| formula | system | method | remark | result |
|---|---|---|---|---|
| clean, distorted cubic TaN(100) surface | F atom (bonded to Ta of the surface) of reacted CH3F (split into CH3 (on Ta) and F (on Ta)), coverage 0.65 per nm² | r2SCAN ΔSCF on r2SCAN+rVV10 geometries | its lab check passed, but had no case like this; the thin slab distorts; the surface is metastable, as it has a lower form; the slab is probably too thin, so it may be 0.4 eV off; other products may be lower | F 1s core-level binding energy (CLBE, Fermi-level reference, aligned to one measured peak) 684.32 eV |
| amorphous HfO2 on monolayer MoS2 | added F atom (bonded to 2 Hf at 2.07 to 2.18 Å with an angle of 100°; 1.0 Å into the amorphous HfO2 from the interface) at an O vacancy with added F (charge +1; 1.0 Å into the amorphous HfO2 from the interface) in a stack | PBEsol ΔSCF on HSE06+D3(BJ) geometries | atoms' shifts narrowly missed their lab check; one small model of the interface | F 1s binding energy referenced to the valence band maximum of monolayer MoS2, single-line calibrated 684.22 eV |
| fluorinated m-HfO2(-111) at a coverage of 18.3 F atoms nm⁻² | surface F atom (bonded to Hf; 0.4 Å below the adsorbate-free surface's top heavy atom) beside intact adsorbed AlMe2Cl, coverage 0.76 per nm² | PBEsol ΔSCF on r2SCAN+rVV10 geometries | its lab check passed, but had no case like this; the surface is metastable, as it has a lower form; a bond of the surface opens | F 1s core-level binding energy (CLBE, from the surface's pre-adsorption vacuum level, aligned to one measured peak) 691.02 eV |
| clean (0001) surface of cobalt | F atom (bonded to 3 Co of the surface) of the adsorbed product of the step WF6 → WF5* + F*, coverage 1.19 per nm² | RPBE ΔSCF on r2SCAN+rVV10 geometries | its lab check passed, but had no case like this; the product may have lower forms | F 1s core-level binding energy (CLBE, Fermi-level reference, aligned to one measured peak) 683.75 eV |